Task: estimate the r2SCAN on r2SCAN+rVV10 geometries result for γ-InSe in space group R3m with Cd on 2% of its In sites, N(Cd) = 3.4×10²⁰ cm⁻³ (bulk layered crystal, periodic array of neutral dopants, site beside 3 Se and 1 In (in its layer's upper half, along z), at the undoped r2SCAN+rVV10 lattice, site symmetry 3m) (remark: the same calculation in HSE06 missed its lab check; another form is close in energy, and other methods may prefer it).
Answer: relative SOC shift of the hole optical mass in the pristine crystal under equivalent rigid-band hole doping 1 %